Simulation summary

crystal; symmetry; theory; magnetic moment [Bohr magnetons per atom]
InRbO2; No. 166; HSE06 hybrid DFT; 0.0